With PBEsol, we obtain for Cr3W2 [C2/m] a theoretical band gap of 0.00 eV.
With HSE06, we obtain for Ga2AlB2P5 [R3m, rhombohedral] (R3m ordering, 43% unlike pairs) a theoretical band gap of 1.51 eV.
Calculations on FeV2S4 [C2/m, monoclinic] with LDA yield a theoretical band gap of 0.00 eV.
With AM05, we obtain for ordered Mg0.5Zn0.5In [R-3m, rhombohedral] a theoretical band gap of 0.00 eV.
With rev-vdW-DF2, we obtain for C6H5IN2 [P-1, triclinic] (4 GPa) a theoretical band gap of 1.19 eV.
With HSE06, we obtain for Li2RaGeSe4 [I-42m] (-2.4% uniaxial strain along [100], other dimensions held) a theoretical band gap of 2.43 eV.
Calculations on La2BiSbO4Te2 [Amm2, orthorhombic] with HSE12 yield a theoretical band gap of 1.56 eV.
With HSE06, we obtain for ZrCoGe [Pnma] (+1% biaxial strain in the (001) plane, other dimensions held) a theoretical band gap of 0.00 eV.
Calculations on K2SiAsP [Ima2, orthorhombic] (-0.8% uniaxial deformation along [001]) with r2SCAN50 yield a theoretical band gap of 4.03 eV.
Experiment gives S (Fddd) at ambient pressure a band gap of 2.5 eV. Calculations on rhombohedral S [R-3, rhombohedral] (1 GPa) with DD-r2SCANH yield a theoretical band gap of 3.62 eV.
Experimentally, unstrained TlPbI3 (Cmcm) has a band gap of 2.3 eV (indirect). With HSE06@PBE, we obtain for TlPbI3 [Cmcm, orthorhombic] (+1.2% (001) biaxial strain) a theoretical band gap of 2.73 eV.
With HSE06, we obtain for BaInAlO4 [I4mm, tetragonal] a theoretical band gap of 2.64 eV.
With HSE12, we obtain for Zr3S4SeTe [P3m1, trigonal] a theoretical band gap of 0.00 eV.
Calculations on Rb2CdPb [Cmcm, orthorhombic] with HSE06 yield a theoretical band gap of 0.32 eV.
Calculations on Mn2NiIn3 [P4/mmm, tetragonal] (+2% (110) biaxial strain) with PBEsol+DMFT yield a theoretical band gap of 0.00 eV.
Calculations on ordered In0.5Ga0.5P0.25As0.75 [Cc, monoclinic] (P1 ordering, 58% unlike pairs) with HSE03 yield a theoretical band gap of 0.64 eV.